Relaxed structures from a DFT study of Ga on As's site near the interface of Al2O3 on cation-terminated In0.5Ga0.5As(001)

They can include metastable forms and reference structures, such as a clean host or a free molecule. Learned potentials proposed many of the starting structures, and made any amorphous part.

A periodic cell (Al58As47Ga29H2In28O98), relaxed in r2SCAN:
262
Lattice="11.849 0 0 0 11.7451 0 0.4268 0.5867 31.418" pbc="T T T"
In 6.532 5.652 0.022
In 0.47 0.132 0.064
Ga 9.101 3.159 0.102
O 7.887 10.621 0.138
Ga 2.671 3.34 0.247
In 11.442 6.63 0.28
In 6.143 0.09 0.462
Ga 2.917 9.198 0.859
Ga 8.987 9.301 0.856
As 4.393 4.773 1.515
As 7.657 1.843 1.66
As 10.264 4.737 1.661
As 7.542 7.495 1.744
As 1.69 1.695 1.825
As 1.556 7.504 1.836
As 10.56 10.81 1.883
As 4.429 10.66 2.007
In 0.062 3.249 3.121
In 5.936 3.305 3.081
Ga 9.036 0.401 3.222
Ga 3.117 6.12 3.185
Ga 8.894 6.105 3.245
In 6.01 8.993 3.282
In 0.101 9.161 3.325
Ga 3.017 0.383 3.4
As 1.706 4.673 4.621
As 7.654 10.572 4.608
As 4.472 1.838 4.718
As 10.322 1.874 4.712
As 7.531 4.665 4.699
As 4.339 7.63 4.729
As 10.32 7.602 4.661
As 1.692 10.601 4.812
In 6.057 0.279 6.116
In 0.119 6.162 6.109
Ga 8.984 9.108 6.108
In 11.904 0.377 6.194
Ga 3.05 3.266 6.154
Ga 8.94 3.262 6.185
In 5.971 6.169 6.173
Ga 3.034 9.119 6.232
As 7.605 1.76 7.632
As 10.358 4.716 7.608
As 1.664 7.625 7.647
As 7.606 7.662 7.574
As 4.433 10.607 7.616
As 10.323 10.575 7.601
As 1.675 1.857 7.653
As 4.383 4.704 7.657
Ga 8.969 6.18 9.025
Ga 3.051 0.346 9.053
Ga 8.983 0.297 9.081
In 6 3.227 9.103
Ga 3.038 6.179 9.123
In 6.024 9.121 9.063
In 11.9 9.105 9.091
In 11.944 3.328 9.185
As 7.649 4.703 10.514
As 4.469 7.612 10.514
As 10.272 7.63 10.536
As 1.695 10.6 10.468
As 7.586 10.603 10.535
As 10.361 1.748 10.565
As 4.389 1.785 10.574
As 1.645 4.86 10.719
Ga 3.014 9.074 11.884
In 6.047 0.345 12.038
In 11.969 0.253 12.017
Ga 8.988 3.23 12.002
Ga 3.03 3.267 12.036
In 6.069 6.151 12.01
Ga 8.884 9.074 11.977
In 11.774 6.345 12.252
As 4.423 10.494 13.302
As 10.311 10.477 13.406
As 1.663 1.784 13.486
As 7.674 1.791 13.498
As 4.526 4.621 13.465
Ga 1.912 7.621 13.465
As 7.618 7.592 13.549
As 10.305 4.63 13.572
Ga 3.037 11.895 14.719
Ga 3.21 6.156 14.902
In 5.953 9.118 14.898
Ga 9.03 11.99 14.903
In 5.976 3.102 15.038
In 11.54 8.791 14.982
In 11.847 3.115 15.075
Ga 8.975 6.086 15.079
As 1.544 10.447 16.06
As 2.057 4.38 16.208
As 4.555 1.262 16.308
As 7.485 10.719 16.293
As 7.655 4.469 16.532
As 4.528 7.544 16.482
As 10.427 1.464 16.557
As 10.355 7.308 16.75
Ga 2.869 9.03 17.513
Ga 8.786 9.067 17.478
Ga 3.18 2.663 17.632
In 6.495 6.409 17.782
Ga 8.92 2.769 18.004
In 0.564 12.022 18.053
In 1.614 5.768 18.217
O 1.517 7.829 18.197
In 6.152 12.056 18.295
O 7.431 8.122 18.421
O 1.662 2.031 18.605
O 7.869 1.473 18.939
O 4.35 3.325 18.941
H 9.677 3.651 19.028
O 2.904 10.105 18.979
O 8.729 10.172 19.12
O 3.361 5.993 19.527
O 4.4 0.722 19.608
Al 0.963 8.421 19.728
O 5.769 10.255 19.671
O 0.811 4.623 19.788
Al 4.634 4.812 19.789
O 6.067 5.852 19.794
Al 7.243 9.287 19.751
O 11.296 9.257 19.822
O 11.68 11.698 19.975
Al 1.2 2.912 20.075
Al 10.145 10.669 20.123
Al 4.056 10.792 20.097
Al 4.43 2.242 20.594
O 11.942 7.102 20.673
Al 8.043 1.49 20.753
O 11.507 2.502 20.815
O 6.319 2.237 20.913
O 2.334 8.353 20.881
Al 3.154 6.847 21.043
O 9.611 0.531 21.108
O 2.645 2.922 21.094
O 7.215 8.228 21.213
Al 0.507 5.537 21.255
O 4.78 4.043 21.381
Al 6.247 6.719 21.36
O 8.604 3.12 21.507
Al 10.921 8.429 21.454
O 9.538 9.671 21.514
Al 11.459 0.833 21.615
O 3.237 10.648 21.777
Al 10.335 3.296 21.931
Al 6.78 3.698 21.93
O 7.379 11.937 21.92
O 2.183 5.668 21.989
O 4.606 6.939 21.984
O 4.348 1.224 22.192
O 10.967 4.95 22.184
O 1.278 0.935 22.382
Al 3.112 4.075 22.442
O 6.971 5.454 22.367
Al 2.187 9.294 22.409
O 9.851 7.436 22.495
Al 8.441 8.611 22.55
O 0.359 9.143 22.499
Al 6.026 1.097 22.625
Al 9.014 11.478 22.799
Al 2.91 12.121 22.814
O 10.892 11.485 23.051
O 11.047 2.368 23.26
O 6.561 2.71 23.376
Al 10.289 6.046 23.473
O 1.627 3.768 23.596
O 2.887 8.107 23.582
O 4.186 4.757 23.708
O 8.535 10 23.735
Al 1.064 2.076 23.786
Al 3.814 6.563 23.826
Al 11.86 10.287 23.838
O 8.869 1.178 23.939
O 7.593 7.712 23.871
Al 7.285 6.008 24.062
O 1.843 10.362 24.054
O 8.971 5.199 24.243
O 6.202 0.469 24.384
O 2.821 1.312 24.353
O 11.765 6.378 24.416
Al 7.372 1.779 24.611
Al 1.196 5.122 24.723
O 5.295 6.821 24.738
Al 10.339 1.688 24.89
Al 2.425 8.984 25.061
Al 8.178 8.957 25.141
O 12.117 1.448 25.227
Al 5.069 4.644 25.248
O 2.639 5.966 25.24
O 11.046 9.579 25.228
O 6.824 4.797 25.261
O 6.363 9.559 25.419
O 9.489 7.589 25.566
Al 8.564 4.152 25.714
Al 11.417 7.791 25.699
O 10.263 3.372 25.78
Al 3.709 1.471 25.884
Al 5.413 8.166 25.903
Al 6.093 11.241 25.864
O 4.652 3.028 25.972
O 7.857 2.532 26.074
O 1.264 8.328 26.185
O 3.741 8.762 26.191
O 9.766 0.511 26.272
O 1.056 4.316 26.303
O 4.587 11.816 26.545
O 8.608 9.717 26.724
Al 10.302 10.522 26.703
Al 0.756 1.06 26.842
O 4.548 5.367 26.899
Al 2.637 5.118 27.02
O 11.163 6.581 27.046
O 2.41 1.503 27.124
Al 11.439 3.68 27.091
Al 9.397 6.665 27.065
O 6.598 7.477 27.081
O 12.112 11.186 27.063
O 6.961 12.068 27.212
O 8.749 5.052 27.259
Al 8.48 1.285 27.373
Al 2.614 8.115 27.579
Al 4.874 3.672 27.742
O 11.565 2.082 27.867
O 1.935 6.472 27.972
Al 5.618 6.34 28.124
Al 7.644 8.844 28.055
O 3.119 3.824 28.208
O 10.836 9.461 28.213
O 4.184 7.578 28.386
O 6.07 9.717 28.448
Al 5.43 12.12 28.364
O 4.928 2.105 28.481
O 8.824 2.675 28.543
O 6.287 4.622 28.469
Al 12.127 6.224 28.45
O 8.88 7.472 28.479
Al 12.223 10.43 28.624
Al 8.033 4.229 28.725
O 11.769 4.511 28.684
O 1.972 9.537 28.677
Al 3.094 1.966 28.762
O 9.249 12.057 28.822
O 3.723 11.912 29.146
Al 10.567 1.43 29.23
Al 5.197 8.573 29.431
Al 10.007 8.489 29.47
O 8.448 9.511 29.538
O 6.19 7.122 29.742
O 11.449 7.2 29.683
O 11.76 11.79 29.718
Al 3.031 10.483 29.759
Al 8.087 11.172 29.798
O 6.529 12.038 29.837
O 1.731 2.149 29.916
Al 0.65 3.555 30.025
O 8.335 4.767 30.434
O 10.902 2.698 30.569
O 4.18 9.387 30.583
H 4.134 3.282 30.688
O 1.499 4.677 31.064
O 10.474 8.835 31.186
O 2.138 10.793 31.239

A periodic cell (Al58As47Ga29H2In28O98, charge -2), relaxed in r2SCAN:
262
Lattice="11.849 0 0 0 11.7451 0 0.4268 0.5867 31.418" pbc="T T T"
In 6.538 5.64 0.028
In 0.477 0.115 0.079
Ga 9.107 3.141 0.095
O 7.89 10.6 0.131
Ga 2.686 3.311 0.249
In 11.436 6.617 0.275
In 6.145 0.071 0.46
Ga 2.927 9.178 0.864
Ga 8.986 9.281 0.859
As 4.402 4.745 1.51
As 7.668 1.819 1.648
As 10.275 4.713 1.653
As 1.7 1.675 1.831
As 1.566 7.472 1.814
As 7.549 7.474 1.751
As 10.567 10.779 1.887
As 4.443 10.634 2.008
In 0.068 3.226 3.135
In 5.947 3.275 3.083
Ga 9.04 0.372 3.226
Ga 3.119 6.087 3.187
Ga 8.907 6.077 3.249
In 6.019 8.969 3.302
In 0.107 9.112 3.323
Ga 3.026 0.35 3.405
As 1.71 4.649 4.627
As 7.662 10.55 4.618
As 4.489 1.799 4.71
As 10.328 1.839 4.711
As 7.544 4.633 4.688
As 4.346 7.59 4.724
As 10.327 7.566 4.669
As 1.709 10.543 4.791
In 6.058 0.245 6.148
In 0.121 6.13 6.145
Ga 8.988 9.077 6.128
In 11.907 0.304 6.173
Ga 3.064 3.225 6.152
Ga 8.946 3.229 6.193
In 5.992 6.135 6.176
Ga 3.042 9.072 6.245
As 7.617 1.729 7.643
As 1.693 1.767 7.593
As 4.409 4.664 7.635
As 10.347 4.678 7.619
As 7.608 7.633 7.582
As 4.444 10.549 7.631
As 10.332 10.534 7.611
As 1.675 7.596 7.664
Ga 3.042 0.287 9.065
Ga 8.985 0.253 9.11
In 6.013 3.203 9.124
In 11.945 3.204 9.116
Ga 3.057 6.115 9.124
Ga 8.981 6.173 9.065
In 6.022 9.062 9.114
In 11.903 9.071 9.138
As 7.635 4.702 10.541
As 4.436 7.583 10.55
As 1.687 10.578 10.512
As 4.413 1.718 10.553
As 10.357 1.71 10.574
As 1.65 4.699 10.569
As 10.329 7.555 10.579
As 7.614 10.54 10.567
Ga 3.038 3.22 11.98
Ga 9.003 3.232 12.016
Ga 2.939 8.998 11.98
Ga 8.967 9.04 12.025
In 6.051 0.297 12.056
In 6.031 6.131 12.072
In 11.938 11.963 12.082
In 12.008 6.233 12.177
As 4.396 10.492 13.322
As 1.668 1.798 13.473
As 7.646 1.809 13.476
As 4.438 4.605 13.484
As 10.369 4.639 13.518
As 10.301 10.474 13.52
As 7.647 7.58 13.573
Ga 1.727 7.679 13.569
Ga 3.07 11.97 14.746
Ga 3.023 6.139 14.845
Ga 8.991 0.29 14.879
In 5.948 9.113 14.894
In 5.986 3.166 14.996
In 11.842 8.887 14.981
In 11.933 3.209 15.086
Ga 9.023 6.043 15.056
As 1.56 10.684 16.193
As 4.498 1.454 16.323
As 7.462 10.74 16.294
As 4.491 7.521 16.393
As 10.38 1.563 16.496
As 7.638 4.532 16.529
As 1.824 4.67 16.451
As 10.355 7.441 16.685
Ga 2.877 9.042 17.374
Ga 8.759 9.105 17.507
Ga 3.085 2.902 17.62
In 6.426 6.461 17.783
In 0.475 0.479 18.015
Ga 8.888 2.822 17.971
In 6.093 0.391 18.241
In 0.489 6.152 18.19
O 1.535 7.963 18.159
O 7.394 8.162 18.428
O 1.65 2.127 18.61
O 7.856 1.503 18.922
O 4.361 3.328 18.948
H 9.651 3.688 19.014
O 2.8 10.01 19.086
O 8.754 10.181 19.139
O 3.417 6.026 19.515
O 4.345 0.701 19.606
Al 1.353 8.946 19.583
O 0.748 4.657 19.75
O 5.723 10.243 19.687
Al 4.624 4.842 19.772
O 6.117 5.827 19.802
Al 7.226 9.316 19.762
O 11.511 9.355 19.836
O 11.68 11.779 19.959
Al 1.179 2.989 20.061
Al 10.213 10.661 20.113
Al 4.037 10.783 20.119
O 11.839 7.013 20.508
Al 4.397 2.254 20.557
Al 8.043 1.491 20.73
O 11.505 2.525 20.829
O 6.303 2.213 20.905
Al 3.14 6.827 20.985
O 2.303 8.331 20.958
O 9.608 0.523 21.119
O 2.625 2.953 21.09
Al 0.5 5.549 21.227
O 7.227 8.234 21.213
Al 11.036 8.375 21.346
O 4.792 4.04 21.374
Al 6.237 6.729 21.351
O 9.627 9.593 21.442
O 8.596 3.118 21.499
Al 11.462 0.855 21.605
O 3.216 10.641 21.802
Al 10.329 3.306 21.934
Al 6.737 3.71 21.897
O 7.38 11.94 21.917
O 2.167 5.679 21.994
O 4.59 6.951 21.991
O 4.333 1.233 22.175
O 10.998 4.932 22.217
O 1.276 0.942 22.388
Al 3.112 4.096 22.424
O 6.968 5.459 22.362
O 9.919 7.421 22.481
Al 8.521 8.583 22.5
O 0.37 9.084 22.531
Al 2.188 9.268 22.465
Al 6.02 1.116 22.585
Al 9.017 11.504 22.791
Al 2.907 12.134 22.806
O 10.898 11.479 23.044
O 11.04 2.365 23.267
O 6.554 2.722 23.355
Al 10.322 6.043 23.469
O 1.644 3.762 23.609
O 2.912 8.119 23.639
O 4.192 4.769 23.694
O 8.574 9.988 23.683
Al 1.063 2.081 23.782
Al 3.838 6.578 23.782
O 7.631 7.705 23.845
Al 11.841 10.254 23.821
O 8.867 1.178 23.948
Al 7.327 6 24.037
O 1.82 10.35 24.085
O 8.998 5.192 24.242
O 6.196 0.48 24.367
O 2.828 1.301 24.356
O 11.785 6.375 24.438
Al 7.362 1.793 24.587
Al 1.216 5.118 24.722
O 5.295 6.82 24.744
Al 10.344 1.687 24.888
Al 2.426 8.995 25.099
Al 8.199 8.955 25.1
O 12.123 1.46 25.231
Al 5.072 4.686 25.237
O 6.836 4.81 25.25
O 11.049 9.569 25.237
O 2.659 5.951 25.256
O 6.374 9.559 25.395
O 9.5 7.583 25.564
Al 8.567 4.151 25.71
Al 11.428 7.78 25.702
O 10.261 3.362 25.794
Al 6.105 11.245 25.841
Al 3.726 1.48 25.872
Al 5.417 8.171 25.893
O 4.657 3.049 25.959
O 7.852 2.531 26.059
O 1.27 8.322 26.218
O 3.751 8.771 26.225
O 9.778 0.507 26.273
O 1.06 4.312 26.308
O 4.602 11.82 26.534
O 8.612 9.714 26.697
Al 10.31 10.515 26.694
Al 0.775 1.054 26.834
O 4.56 5.374 26.909
Al 2.646 5.115 27.013
O 2.427 1.501 27.118
Al 11.449 3.667 27.091
O 11.166 6.57 27.051
Al 9.402 6.66 27.058
O 6.591 7.485 27.084
O 12.129 11.181 27.063
O 6.976 12.058 27.201
O 8.745 5.053 27.255
Al 8.486 1.289 27.363
Al 2.623 8.101 27.599
Al 4.884 3.673 27.729
O 11.58 2.068 27.868
O 1.943 6.457 27.985
Al 7.647 8.849 28.031
Al 5.621 6.343 28.131
O 3.131 3.818 28.204
O 10.841 9.458 28.207
Al 5.443 12.111 28.349
Al 12.132 6.208 28.45
O 4.186 7.567 28.415
O 6.07 9.72 28.438
O 4.943 2.099 28.46
O 8.805 2.675 28.53
O 6.289 4.624 28.476
O 8.881 7.473 28.466
Al 12.236 10.415 28.618
Al 8.032 4.229 28.721
O 11.773 4.497 28.688
O 1.983 9.529 28.691
Al 3.109 1.962 28.755
O 9.262 12.061 28.822
O 3.738 11.907 29.139
Al 10.602 1.399 29.232
Al 5.213 8.574 29.433
Al 10.007 8.483 29.459
O 8.453 9.514 29.512
O 6.208 7.125 29.746
O 11.451 7.192 29.675
O 11.777 11.765 29.723
Al 3.046 10.482 29.765
Al 8.097 11.172 29.791
O 6.54 12.035 29.827
O 1.738 2.127 29.905
Al 0.662 3.535 30.021
O 8.347 4.761 30.429
O 10.913 2.675 30.561
O 4.2 9.39 30.585
H 4.135 3.235 30.685
O 1.518 4.651 31.059
O 10.466 8.82 31.176
O 2.156 10.787 31.246

A periodic cell (Al58As47Ga29H2In28O98, charge -1, net moment 1 μB), relaxed in r2SCAN:
262
Lattice="11.849 0 0 0 11.7451 0 0.4268 0.5867 31.418" pbc="T T T"
In 6.54 5.642 0.026
In 0.481 0.118 0.074
Ga 9.107 3.142 0.099
O 7.889 10.603 0.135
Ga 2.683 3.32 0.252
In 11.438 6.621 0.279
In 6.146 0.075 0.459
Ga 2.929 9.184 0.865
Ga 8.989 9.286 0.86
As 4.399 4.759 1.516
As 7.663 1.827 1.655
As 10.27 4.722 1.659
As 1.696 1.683 1.833
As 1.562 7.486 1.827
As 7.547 7.482 1.753
As 10.565 10.792 1.888
As 4.439 10.648 2.012
In 0.067 3.239 3.131
In 5.942 3.288 3.083
Ga 9.039 0.385 3.226
Ga 3.117 6.104 3.19
Ga 8.902 6.089 3.251
In 6.017 8.982 3.296
In 0.106 9.135 3.328
Ga 3.024 0.367 3.407
As 1.706 4.665 4.632
As 7.658 10.564 4.62
As 4.481 1.821 4.72
As 10.324 1.859 4.714
As 7.536 4.65 4.697
As 4.341 7.614 4.729
As 10.324 7.586 4.671
As 1.701 10.574 4.805
In 6.057 0.266 6.139
In 0.117 6.15 6.138
Ga 8.987 9.095 6.123
In 11.906 0.344 6.183
Ga 8.941 3.248 6.193
Ga 3.058 3.251 6.158
In 5.98 6.157 6.175
Ga 3.04 9.102 6.245
As 1.682 1.815 7.625
As 7.61 1.751 7.646
As 10.343 4.702 7.623
As 7.602 7.653 7.583
As 4.437 10.585 7.635
As 10.327 10.563 7.609
As 4.395 4.693 7.651
As 1.671 7.619 7.662
Ga 3.044 0.328 9.069
Ga 8.984 0.28 9.101
In 6.006 3.227 9.118
In 11.943 3.268 9.149
Ga 3.047 6.156 9.131
Ga 8.962 6.182 9.054
In 6.023 9.098 9.099
In 11.907 9.104 9.118
As 7.624 4.718 10.549
As 4.45 7.61 10.546
As 10.296 7.608 10.549
As 1.689 10.604 10.506
As 10.355 1.737 10.575
As 4.397 1.772 10.57
As 1.638 4.786 10.636
As 7.602 10.578 10.563
Ga 2.977 9.049 11.947
In 6.046 0.337 12.044
Ga 8.992 3.242 12.011
Ga 3.026 3.268 12.013
Ga 8.935 9.063 12.009
In 11.95 0.255 12.065
In 6.027 6.151 12.077
In 11.884 6.306 12.197
As 4.413 10.515 13.319
As 1.666 1.819 13.485
As 7.65 1.818 13.489
As 10.351 4.64 13.539
As 4.423 4.655 13.518
Ga 1.806 7.665 13.528
As 10.313 10.48 13.48
As 7.65 7.59 13.575
Ga 3.072 11.979 14.732
Ga 9.008 0.287 14.89
In 5.964 9.132 14.887
In 5.968 3.167 15.01
Ga 3.05 6.176 14.96
In 11.754 8.86 14.987
In 11.947 3.232 15.099
Ga 8.999 6.035 15.065
As 1.573 10.626 16.14
As 4.49 1.439 16.33
As 7.469 10.751 16.293
As 4.539 7.549 16.428
As 10.393 1.574 16.49
As 7.637 4.514 16.54
As 1.818 4.68 16.494
As 10.352 7.4 16.702
Ga 2.9 9.039 17.388
Ga 8.764 9.11 17.501
Ga 3.081 2.885 17.634
In 6.452 6.44 17.809
In 0.46 0.448 17.996
Ga 8.895 2.807 17.991
O 1.54 7.978 18.154
In 6.098 0.384 18.26
In 0.515 6.156 18.268
O 7.417 8.151 18.423
O 1.644 2.086 18.603
O 7.863 1.49 18.925
O 4.359 3.317 18.949
H 9.663 3.682 19.02
O 2.807 10.028 19.074
O 8.759 10.178 19.126
O 3.402 6.013 19.512
O 4.356 0.694 19.604
Al 1.367 8.969 19.578
O 5.735 10.235 19.675
O 0.754 4.615 19.766
Al 4.612 4.83 19.781
O 6.105 5.816 19.807
Al 7.239 9.302 19.766
O 11.518 9.332 19.831
O 11.681 11.758 19.943
Al 1.179 2.945 20.068
Al 10.213 10.639 20.116
Al 4.05 10.779 20.127
O 11.828 6.964 20.481
Al 4.403 2.241 20.569
Al 8.044 1.475 20.739
O 11.498 2.496 20.829
O 6.305 2.202 20.904
O 2.3 8.321 20.943
Al 3.132 6.812 20.989
O 9.608 0.494 21.114
O 2.628 2.927 21.092
Al 0.497 5.512 21.241
O 7.223 8.217 21.209
Al 11.037 8.34 21.334
O 4.786 4.023 21.377
Al 6.232 6.715 21.361
O 9.623 9.547 21.416
O 8.599 3.098 21.502
Al 11.461 0.831 21.608
O 3.218 10.621 21.795
Al 10.329 3.282 21.943
Al 6.739 3.693 21.905
O 7.38 11.925 21.92
O 2.162 5.662 21.994
O 4.583 6.933 21.988
O 4.337 1.204 22.176
O 10.996 4.907 22.228
O 1.277 0.921 22.385
Al 3.108 4.077 22.431
O 6.963 5.442 22.365
O 9.925 7.393 22.473
Al 8.527 8.558 22.497
O 0.369 9.053 22.522
Al 2.187 9.249 22.462
Al 6.02 1.094 22.601
Al 9.015 11.493 22.8
Al 2.905 12.11 22.812
O 10.898 11.447 23.027
O 11.041 2.337 23.268
O 6.555 2.702 23.359
Al 10.317 6.024 23.48
O 1.641 3.744 23.608
O 2.91 8.1 23.633
O 4.191 4.751 23.697
O 8.583 9.968 23.672
Al 1.064 2.06 23.786
Al 3.837 6.559 23.792
O 7.635 7.689 23.839
Al 11.838 10.226 23.814
O 8.87 1.164 23.952
Al 7.314 5.988 24.045
O 1.82 10.332 24.07
O 8.988 5.177 24.244
O 6.201 0.462 24.374
O 2.827 1.284 24.357
O 11.784 6.358 24.441
Al 7.364 1.778 24.597
Al 1.215 5.103 24.726
O 5.304 6.809 24.736
Al 10.344 1.679 24.901
Al 8.202 8.942 25.097
Al 2.428 8.979 25.095
O 12.122 1.445 25.235
Al 5.069 4.66 25.242
O 11.05 9.555 25.236
O 6.832 4.791 25.254
O 2.659 5.939 25.253
O 6.378 9.546 25.391
O 9.5 7.568 25.562
Al 8.566 4.14 25.715
Al 11.429 7.766 25.704
O 10.264 3.355 25.795
Al 3.722 1.464 25.878
Al 5.42 8.159 25.89
Al 6.106 11.228 25.85
O 4.655 3.03 25.965
O 7.857 2.519 26.066
O 1.271 8.311 26.214
O 3.753 8.756 26.219
O 9.777 0.497 26.278
O 1.063 4.3 26.311
O 4.601 11.806 26.538
O 8.614 9.703 26.694
Al 10.312 10.505 26.696
Al 0.771 1.044 26.841
O 4.559 5.362 26.908
Al 2.646 5.105 27.018
O 2.424 1.49 27.122
Al 11.448 3.662 27.096
O 11.166 6.563 27.055
Al 9.401 6.651 27.061
O 6.591 7.474 27.083
O 12.127 11.171 27.065
O 6.975 12.049 27.206
O 8.746 5.043 27.259
Al 8.485 1.278 27.37
Al 2.624 8.094 27.599
Al 4.884 3.663 27.736
O 11.578 2.063 27.873
O 1.942 6.45 27.985
Al 7.646 8.841 28.032
Al 5.62 6.334 28.131
O 3.131 3.81 28.209
O 10.839 9.452 28.212
O 4.185 7.56 28.414
O 6.068 9.713 28.436
Al 5.44 12.101 28.353
O 4.941 2.09 28.468
O 8.809 2.667 28.538
O 6.288 4.616 28.48
Al 12.132 6.205 28.455
O 8.881 7.466 28.468
Al 12.233 10.41 28.623
Al 8.032 4.222 28.725
O 11.773 4.493 28.691
O 1.98 9.521 28.692
Al 3.107 1.954 28.758
O 9.26 12.053 28.827
O 3.734 11.9 29.143
Al 10.594 1.4 29.235
Al 5.211 8.568 29.433
Al 10.005 8.478 29.462
O 8.448 9.506 29.517
O 6.207 7.12 29.746
O 11.451 7.188 29.681
O 11.775 11.765 29.725
Al 3.043 10.475 29.765
Al 8.095 11.164 29.795
O 6.536 12.027 29.833
O 1.741 2.128 29.914
Al 0.661 3.535 30.026
O 8.344 4.758 30.434
O 10.911 2.675 30.569
O 4.199 9.385 30.589
H 4.141 3.251 30.694
O 1.511 4.655 31.065
O 10.466 8.822 31.18
O 2.155 10.785 31.248
